First-principles data

With r²SCAN+rVV10, we obtain for C20H16N2O2 [P-1] a stiffness coefficient c24 of 2.2 GPa, a stiffness coefficient c25 of 4.2 GPa, a stiffness coefficient c26 of -4.9 GPa, a stiffness coefficient c34 of 3.7 GPa, a stiffness coefficient c35 of 12.9 GPa and a stiffness coefficient c36 of 1.0 GPa.
With r2SCAN, we obtain for potassium mercury fluoride (KHgF3) [Pm-3m] a stiffness coefficient c11 of 104 GPa, a stiffness coefficient c12 of 38.4 GPa and a stiffness coefficient c44 of 6.8 GPa.
Calculations on intermetallic La6CoRhIr2 [R3] with r2SCAN yield a stiffness coefficient c11 of 74.5 GPa, a stiffness coefficient c12 of 42.8 GPa, a stiffness coefficient c13 of 41.5 GPa, a stiffness coefficient c33 of 75.1 GPa, a stiffness coefficient c44 of 19.9 GPa and a stiffness coefficient c14 of -0.9 GPa.
With r2SCAN, we obtain for Zr2Au3Ga [Fmmm] a stiffness coefficient c11 of 178 GPa, a stiffness coefficient c12 of 94.7 GPa, a stiffness coefficient c13 of 93.3 GPa, a stiffness coefficient c22 of 270 GPa, a stiffness coefficient c23 of 122 GPa and a stiffness coefficient c33 of 271 GPa.
Calculations on Ir1 La6 S2 Se3 [C2/m] with r²SCAN+rVV10 yield a stiffness coefficient c46 of -9.8 GPa.
Calculations on vanadium nickel antimonide (V6NiSb) [Pm-3] with r2SCAN yield a stiffness coefficient c11 of 337 GPa, a stiffness coefficient c12 of 114 GPa and a stiffness coefficient c44 of 77.9 GPa.
Calculations on Ga1 O6 Ru1 Sb1 [P42nm] with r2SCAN yield a stiffness coefficient c11 of 293 GPa, a stiffness coefficient c12 of 196 GPa, a stiffness coefficient c13 of 160 GPa, a stiffness coefficient c33 of 491 GPa, a stiffness coefficient c44 of 124 GPa and a stiffness coefficient c66 of 217 GPa.
Calculations on LiGe2VO6 [P21/c] with r²SCAN+U yield a stiffness coefficient c11 of 196 GPa, a stiffness coefficient c12 of 79.4 GPa, a stiffness coefficient c13 of 49.6 GPa, a stiffness coefficient c22 of 181 GPa, a stiffness coefficient c23 of 59.6 GPa and a stiffness coefficient c33 of 191 GPa.